Simulation summary

Task: estimate the r²SCAN with HSE06 band edges result for a silver monovacancy (VAg) in silver tetrafluoroaurate (AgAuF4) in I4/mcm (remark: further charges may be stable).
Answer: E_ZPL (electron capture, initial charge 0) 1.98 eV, reorganization energy for electron capture by the q = 0 defect 0.33 eV, average phonon energy ⟨ħω⟩ for electron trapping at a defect of charge 0 38 meV, Huang–Rhys factor (lower bound) for electron capture in the 0 charge state 8.6, classical CC-diagram barrier to nonradiative electron trapping by a defect of charge 0 2.11 eV and vertical emission energy for radiative electron capture by the 0 state 1.66 eV

Task: estimate the r²SCAN result for La3NiSi3 (101) in Imm2 (top layer Si, then La, Si, La and Ni).
Answer: workfunction 3.36 eV

Task: estimate the r²SCAN with HSE06 band edges result for a manganese dopant on a palladium site (MnPd) in La2Pd2O5 in P4_2/m.
Answer: (+/0) charge transition level above the VBM 2.84 eV and (+/0) charge transition level below the CBM 0.03 eV

Q: What does r²SCAN give for dilute-limit Al incorporation in TaNiB2 in Pnma (remark: it replaces Ta)?
A: The heat of solution ΔH_sol at the solubility limit is 1.43 eV and the ΔV is -1.6 Å³ per solute atom.